DFT results

formula, symmetry, case, theory, result
CsPtF6, No. 166, "(11-20) face, film thickness 8.0 Å", PET-MAD-S 1.6 (machine-learned potential), surface energy 0.1 J/m²
MgZnTe2, No. 122, "(110) face, film thickness 15.5 Å", r²SCAN, surface energy 0.3 J/m²
AgCNS, No. 58, "Se substitutional on N (SeN), 1-in-8 replacement", PBEsol, calculated gap between filled and empty levels 0.610 eV
Ag2Cu3, R-3m, "(10-11) surface, 9.4 Å film", HSE06, work function 4.2 eV
TaCrGaC, P-6m2, "neutral Cr vacancy, 32-atom cell", r²SCAN, density of states within about 0.4 eV of the Fermi level 0.399 states/eV per atom; spin polarisation near the Fermi level 23.34 %; net spin moment of the cell 11.16 μB; largest spin moment on one atom 1.940 μB
CoRhF6, No. 148, -, PBEsol, bulk modulus 42 GPa
La5PtZn4, P4/mmm, -, vdW-DF2, density of states within about 0.2 eV of the Fermi level 1.024 states/eV per atom
TaNbMoP3, No. 156, "N substitutional on P (NP) (next to 3 Nb and 3 Ta), 1-in-12 replacement", r²SCAN, density of states within about 0.4 eV of the Fermi level 0.344 states/eV per atom